| Compound | Space group | System | Method | Remark | Result |
|---|---|---|---|---|---|
| gas-phase dissociative electron attachment e⁻ + SiCl2(NCMe) → SiCl2⁻ + MeCN | - | NCMe: acetonitrile | r2SCAN-D4//ωB97X-D3(BJ) | not checked against measurements | thermochemical threshold energy at 0 K -0.84 eV |
| the gas-phase ion-pair formation e⁻ + TeCl(NCO) → Te(NCO)⁺ + Cl⁻ + e⁻ | - | - | PBE0-D3(BJ)//ωB97X-D3(BJ) | not checked against measurements | thermochemical threshold energy at 0 K 7.72 eV |
| (111) surface of platinum carrying 0.9 F per nm² on the terrace | - | etch step *PtF5 + *F → PtF6(g) (the Pt is an adatom, and takes F from the terrace), 1.07 nm² cell | RPBE//r2SCAN+rVV10 | not checked against measurements; a higher saddle may lie on the way; a lower path may exist; its electronic state is in doubt; other bonds change too; the open-shell product is less sure | overall barrier (largest rise from any state to a later one, desorption included) 1.78 eV |
| gas-phase reaction Si(NEt2)(OMe)3 → Si(NEt2)(OMe)2 + OMe | - | - | a collision-limit estimate on CCSD(T)//PBE0-D3(BJ) | not checked against measurements | log10 of an upper bound on the high-pressure rate constant in s⁻¹ (200 °C) -37.6; log10 of an upper bound on the high-pressure rate constant in s⁻¹ (300 °C) -27.6; log10 of an upper bound on the high-pressure rate constant in s⁻¹ (400 °C) -20.6 |
| bare W(110) surface | - | reaction Mo(PhEt)2 → C16H19Mo* + H* (by C-H scission; Mo(PhEt)2 = bis(ethylbenzene)molybdenum) at a full inhibitor layer of acetic acid (bound by AcOH → C2H3O2* + ½ H2; 7.4 per nm²), less one molecule per cell,, 1.48 nm² cell | optB88-vdW//r2SCAN+rVV10 | not checked against measurements | reaction energy (from the separated reactants to the adsorbed products) 1.04 eV |
| gas-phase PbI4 fragmenting into PbI3 and atomic iodine | - | - | r2SCAN-D4//ωB97X-D3(BJ) | not checked against measurements | bond dissociation energy at 0 K 1.44 eV |
| porous organosilicate glass (SiCOH) with two methyl groups to three Si (modelled as Si27C18O45H54) | - | one CO molecule, at one cell's bottleneck, centred 3.24 Å from the nearest atom of the undisturbed glass, closest contact C to H 2.95 Å | PBE0-D3(BJ) on r2SCAN+rVV10 geometries | not checked against measurements; the glass is a bond-switching model; what the saddle joins is unconfirmed; a lower path may be missing; the top is approximate, as no saddle converged | barrier to permeation (highest point of the easiest path through the glass, relative to the free gas) -0.19 eV; barrier to diffusion (highest point of the easiest path through the glass, relative to the lowest site) 0.06 eV |
| F atom adsorbed on Mo(110) at a N precoverage of 8.0 nm⁻² | - | 1.12 nm² cell | rev-vdW-DF2 | this method missed its lab check on clean surfaces | adsorption energy (negative if bound) -4.62 eV; change in adsorption energy from the clean surface (positive if weaker) 0.56 eV |
| cubic boron nitride | - | hydrogen at an interstitial site, neutral, 1 unpaired electron | HSE06 hybrid DFT | from a small supercell, whose images affect the defect strongly | on-site force constant of H (softest direction) 3.7 eV/Å²; on-site force constant of H (intermediate direction) 3.7 eV/Å²; on-site force constant of H (stiffest direction) 28.6 eV/Å² |
| ZnPd5P | P4/mmm | - | RPBE | not checked against measurements | Fermi surface area summed over both spins 19.4 Å⁻²; mean Fermi velocity 6.07 ×10⁵ m/s; density of states at the Fermi level 0.334 states/(eV atom) |
| reaction Ir(acac)3(g) + 6 HCHO(g) → Ir(s) + 9/2 C2H4(g) + 12 CO(g) + 15/2 H2(g) | - | acac: acetylacetonate | rev-vdW-DF2 | this method missed its lab check, putting depositions too far uphill | electronic reaction energy 12.31 eV; reaction free energy with each gas at 1 bar (200 °C) -1.68 eV; reaction free energy with each gas at 1 bar (300 °C) -4.15 eV; reaction free energy with each gas at 1 bar (400 °C) -6.61 eV |
| an isolated pair of neutral Ge and Kr atoms | - | lowest electronic state found, relative to the separate atoms | scalar-relativistic LDA | not checked against measurements | interaction energy (1.2 Å apart) 60.77 eV; interaction energy (1.3 Å apart) 40.93 eV; interaction energy (1.4 Å apart) 27.54 eV; interaction energy (1.5 Å apart) 18.48 eV; interaction energy (1.6 Å apart) 12.35 eV; interaction energy (1.8 Å apart) 5.385 eV |